Simulation summary

## AlMe2(OiPr) adsorbed on bare TiN(111), ending in Ti, molecular adsorption, coverage 1.08 nm⁻²
vdW-DF2 results
remark: the program warned about an electronic state; may include a change of the slab's magnetic state; at best metastable, as a reacted form is lower in r2SCAN+rVV10
shortest bond from adsorbate Al to surface Ti: 2.68 Å